* CdSnO$_{2}$ [P4/nmm]: DFT-LDA formation energy -1.25 eV/atom
* In$_{3}$Mn$_{2}$FeO$_{9}$ [Cmc2$_{1}$]: PBE+U magnetic moment 0.00 μB/atom
* NiAgAl$_{3}$ [P3m1], (0001) in-plane biaxial strain of +3.6%: PET-OMAD-S (machine-learned potential) volume 16.2 Å³/atom
* Hf$_{2}$NbTi$_{3}$C$_{6}$ [C2/m]: MACE-MPA-0 (machine-learned potential) lowest optical phonon at the zone centre (negative if imaginary) 126.2 cm⁻¹